First-principles data

the sodium thallium indium bromide Na$_{2}$Tl$_{3}$InBr$_{6}$ (C2/m) was studied in r2SCAN+rVV10, where its magnitude of C$_{Q}$(In) equals 59.5 MHz and its frequency of the uppermost In NQR line equals 9.80 MHz.